DFT results

| Crystal | Symmetry | System | Method | Result |
|---|---|---|---|---|
| GaZn2Rh | P6_3/mmc | - | PBEsol+DMFT | long-time d-shell moment in the paramagnet (maximum over sites) 0.039 μB; max. instantaneous d moment 1.061 μB; effective mass enhancement 1.035 |
| NiMnS4 | C2/m | - | PBEsol+DMFT | long-time d-shell moment in the paramagnet (maximum over sites) 2.672 μB; max. instantaneous d moment 3.004 μB |
| Sn2NbS6 | P-31m | - | PBEsol+DMFT | long-time d-shell moment in the paramagnet (maximum over sites) 0.194 μB; max. instantaneous d moment 1.659 μB; effective mass enhancement 1.126 |
| Pt2PdNi4 | R3m | - | PBEsol+DMFT | long-time d-shell moment in the paramagnet (maximum over sites) 0.572 μB; max. instantaneous d moment 1.073 μB |
| CoIr2 | C2/m | (1 0 0) surface, 14.0 Å thick layer | PBEsol+DMFT | long-time d-shell moment in the paramagnet (maximum over sites) 0.789 μB; max. instantaneous d moment 1.649 μB; effective mass enhancement 1.607 |
| RhIr2Cr | I-4m2 | (1 0 0) surface, 7.5 Å thick layer | PBEsol+DMFT | long-time d-shell moment in the paramagnet (maximum over sites) 4.082 μB; max. instantaneous d moment 4.217 μB |
| Y2CoNi3Si3Ge | P-4m2 | - | PBEsol+DMFT | long-time d-shell moment in the paramagnet (maximum over sites) 0.390 μB; max. instantaneous d moment 1.427 μB; effective mass enhancement 1.320 |
| Al9Mn3Si | P6_3/mmc | Pb_Al (13-fold site), 1-in-18 replacement | PBEsol+DMFT | long-time d-shell moment in the paramagnet (maximum over sites) 1.159 μB; max. instantaneous d moment 2.203 μB |
| Na2MnTeO6 | R3 | - | PBEsol+DMFT | long-time d-shell moment in the paramagnet (maximum over sites) 2.978 μB; max. instantaneous d moment 3.179 μB |
| C54 titanium disilicide | - | - | PBEsol+DMFT | long-time d-shell moment in the paramagnet (maximum over sites) 0.043 μB; max. instantaneous d moment 1.638 μB |
| CrGeO4 | I41md | - | PBEsol+DMFT | long-time d-shell moment in the paramagnet (maximum over sites) 1.995 μB; max. instantaneous d moment 2.360 μB |
| FeCoSb4 | P2/m | - | PBEsol+DMFT | long-time d-shell moment in the paramagnet (maximum over sites) 0.577 μB; max. instantaneous d moment 1.722 μB; effective mass enhancement 1.989 |
| ZnCu2O4 | R3m | - | PBEsol+DMFT | long-time d-shell moment in the paramagnet (maximum over sites) 0.348 μB; max. instantaneous d moment 0.995 μB |
| β-cobalt | - | (1 1 1) surface, 18.0 Å thick layer | PBEsol+DMFT | long-time d-shell moment in the paramagnet (maximum over sites) 0.910 μB; max. instantaneous d moment 1.663 μB; effective mass enhancement 2.172 |
| Cr2La3N6 | I4/mmm | (1 0 1) surface, 11.2 Å thick layer | PBEsol+DMFT | long-time d-shell moment in the paramagnet (maximum over sites) 1.103 μB; max. instantaneous d moment 2.107 μB; effective mass enhancement 1.776 |
| haydeeite (MgH6Cu3O6Cl2) | - | - | PBEsol+DMFT | long-time d-shell moment in the paramagnet (maximum over sites) 0.882 μB; max. instantaneous d moment 0.948 μB |